DFT results

At the HISS level, O vacancy with 2 added H atoms near the amorphous Al2O3/amorphous SiO2 interface (0.5 Å into the amorphous SiO2 from interface 1) (remark: one site in one model; includes a wider rearrangement of the stack; the same calculation in HSE06 missed its lab check) shows a transition level above valence band of amorphous Al2O3 (+2/0) of 3.41 eV.